Calculated properties

| crystal | symmetry | case | method | result |
|---|---|---|---|---|
| intermetallic PdPt4 | C2/m | 12 GPa | r2SCAN meta-GGA | lattice constant a 9.111 Å; lattice constant b 2.743 Å; lattice constant c 6.721 Å; density 20.15 g/cm³; mean distance to the nearest neighbour 2.727 Å; shortest distance from Pd to its first shell of neighbours 2.736 Å |
| C18H14O2S2 | P-1 | - | HSE06+D3 | lattice constant a 3.907 Å; lattice constant b 9.855 Å; lattice constant c 10.75 Å; density 1.426 g/cm³; mean distance to the nearest neighbour 1.164 Å |
| Hf2TiSiO8 | Cmm2 | -1% biaxial strain in the (001) plane | GGA-PBEsol | lattice constant a 6.414 Å; lattice constant b 6.465 Å; lattice constant c 6.083 Å; density 7.384 g/cm³; mean distance to the nearest neighbour 1.883 Å; shortest distance from O to its first shell of neighbours 1.794 Å |
| intermetallic Fe12Co3Ni | Pm-3m | - | r2SCAN meta-GGA | lattice constant a 5.683 Å; density 8.193 g/cm³; mean distance to the nearest neighbour 2.455 Å |